Calculated properties

Cu2C3S3 (P-1, no. 2) by vdW-DF3-opt2 (remark: doubtful: the average over energy may be far from the value at the Fermi level itself, and can even change the other way) -> electronic DOS in a window of about ±0.4 eV centered on the Fermi energy 0.216 states/eV per atom